Simulation summary

half-Heusler ZrNiGe (F-43m), P substituting for Ge, 1 in 8 by r²SCAN -> substitution energy -0.21 eV
Zn6SSe5 (Pmm2), As substituting for Se (site 2 of 3), 1 in 10 by HSE06 -> substitution energy 2.52 eV
ZnCdTe2 (R3m), Ag substituting for Zn, 1 in 7 by vdW-DF-cx (remark: doubtful: it includes the strain energy of another functional's geometry) -> substitution energy 1.23 eV
Hf3Zr3AuSb2 (P31m), Pb substituting for Sb, 1 in 6 by MS0 (remark: doubtful: it includes the strain energy of another functional's geometry) -> substitution energy 1.18 eV